Computed values

At the r²SCAN level, tetragonal Ba2NiRh3Sn4 (P-4m2, tetragonal) shows a states at the Fermi level of 0.73 per eV per atom.

At the r²SCAN level, monoclinic MnPaS4Tl2 (P2/m, monoclinic) shows a formation energy of -1.13 eV per atom.